Computed values

Compound, Space group, Case, Functional, Remark, Result
monoclinic Cs2SrPb2Se4, C2/m, -, r2SCAN, -, ΔEf -1.29 eV atom⁻¹
tetragonal Zr2N2O (100) surface, I4/mmm, 12.0 Å thick film, HISS, doubtful: it includes the strain energy of another functional's geometry, surface energy γ 1.19 J m⁻²
cubic Mn2AuS4, Fd-3m, -, HSE06, -, density of states within about 0.4 eV of the Fermi energy 0.293 states/eV per atom; spin polarisation of the electronic states near the Fermi level 96.90 %; largest local magnetic moment (spin contribution) 3.679 μ_B
hexagonal TiCoSi, P-62m, "point defect Mn_{Ti}, 16.7% Mn-doped", r2SCAN, -, density of states within about 0.4 eV of the Fermi energy 0.597 states/eV per atom; spin polarisation of the electronic states near the Fermi level 6.27 %; total spin moment per cell 4.59 μ_B; largest local magnetic moment (spin contribution) 3.172 μ_B
orthorhombic IrRuPtNiSi4, Ima2, -, PET-OMat-S (machine-learned potential), -, max. Γ phonon freq. (computed cell) 430.6 1/cm; enthalpy of mixing ΔH_mix from the Amm2 end members Ir2PtNiSi4 and Ru2PtNiSi4 -6.748 meV/atom
BaSi2, P4332, "(001) surface, 5.0 Å film", r2SCAN, -, surface energy γ 0.74 J m⁻²
cubic Mo3Rh, Pm-3n, -, MVS, -, density of states within about 0.4 eV of the Fermi energy 1.161 states/eV per atom
rhombohedral AlSnS2 (11-20) surface, R-3m, 6.9 Å thick film, HISS, doubtful: it includes the strain energy of another functional's geometry, surface energy γ 0.31 J m⁻²
HfZr3Sb2P2, P3m1, "Br substituting for P (next to 3 Hf and 3 Zr), 1 in 8", r2SCAN+SOC, doubtful: it includes the strain energy of another functional's geometry, substitutional energy 2.78 eV
cubic TiV2Ir, F-43m, "neutral point defect Ti_{V} (next to 4 Ti and 4 V), 32-atom simulation cell, with respect to the elemental phases", r2SCAN+D3(BJ), -, ΔEf 0.15 eV
K2PtSb2, Cmcm, "(100) surface, 13.8 Å film", r2SCAN, -, surface energy γ 0.19 J m⁻²
hexagonal GdPt2In (10-10) surface, P6_3/mmc, 11.8 Å thick film, r2SCAN, -, work function φ 3.71 eV
tetragonal HfTa3WC5 (110) surface, I4mm, 8.9 Å thick film, HSE06, doubtful: it includes the strain energy of another functional's geometry, surface energy γ 1.51 J m⁻²
Na3CrCl6, P-31c, -, LDA, -, largest local magnetic moment (spin contribution) 3.136 μ_B
orthorhombic NiB, Pnma, -, optPBE-vdW, -, density of states within about 0.4 eV of the Fermi energy 0.442 states/eV per atom
TaAu5, Amm2, "(010) surface, 7.0 Å film", HSEsol, -, calculated energy gap 0.00 eV
trigonal AgAlS2, P3m1, "point defect Mo_{Ag}, 1/9 substitution", HSE06, -, lattice parameter a 3.515 Å; c lattice constant 6.889 Å; average distance from the dopant site to its 4 nearest neighbors 2.630 Å; relative change in volume per atom 0.225 %
orthorhombic La5NiTe2 (100) surface, Pbam, 8.1 Å thick film, HISS, -, calculated energy gap 0.00 eV
LaZn2GaGe, Imm2, "(010) surface, 8.6 Å film", LDA, -, work function φ 4.09 eV
tetragonal Sc5RuPd4, P4/mmm, -, BEEF-vdW, -, calculated energy gap 0.00 eV
tetragonal ZrPd14In, P4/mmm, "neutral point defect Vac_{Pd} (site 5 of 5), supercell size: 32 atoms", TM, -, density of states within about 0.4 eV of the Fermi energy 1.020 states/eV per atom
CaZnSi, P63/mmc, "(11-20) surface, 8.4 Å film", SevenNet-0 (machine-learned potential), -, surface energy γ 0.96 J m⁻²
tetragonal Zr2Ti2GeSi, P4mm, "point defect Al_{Si}, 1/4 substitution", PBEsol, -, substitutional energy 1.77 eV
Zr2RuGa3, P63/mmc, -, PBEsol, without LO-TO splitting, highest phonon wavenumber at q = 0 (without LO–TO splitting) 309 1/cm
tetragonal MgIrGe, P4/nmm, "point defect Cu_{Ir}, 1/8 substitution", r2SCAN, -, substitutional energy 1.33 eV
Pt11Al5, P2/m, "neutral Pt vacancy (site 1 of 7), 32-atom cell, Pt-rich", r2SCAN, -, ΔEf 1.70 eV
Mg2Au3Ag3, Immm, "Ni substituting for Au (14-fold site), 1 in 12", PBEsol, -, substitutional energy 0.94 eV
orthorhombic ZnCrAlS4, Imma, "point defect Ga_{Al}, 1/4 substitution", MS-PBEl, doubtful: it includes the strain energy of another functional's geometry, substitutional energy 1.65 eV
monoclinic RbLiH2Br2Cl2, C2, -, PBEsol, -, density ρ 2.749 g/cm3; mean nearest-neighbour (NN) spacing 1.921 Å; lattice parameter a 10.23 Å; lattice parameter b 7.836 Å; c lattice constant 5.863 Å; conventional-cell β 123.3 deg
trigonal Mg3Y3Rh2Zn, P31m, "neutral point defect Vac_{Mg}, 27-atom simulation cell, with respect to the elemental phases", PBEsol, -, ΔEf 0.48 eV
rhombohedral Ag4In (10-11) surface, R-3m, 7.7 Å thick film, r2SCAN, -, mean nearest-neighbour (NN) spacing 2.831 Å; height difference between the highest and lowest nuclei in the film 6.296 Å; shortest interatomic contact 2.815 Å
Hf2PtSe3Te3, -, "point defect S_{Se} (site 2 of 3) in a sheet, 1/9 substitution", HISS+SOC, -, ionization potential (IP) 5.22 eV